Simulation summary

Q: What does DFT (PBE) give for Co₃FeS₈ (space group #148) (-2% biaxial strain in the (0001) plane)?
A: The magnetization M is 0.24 μ_B/atom.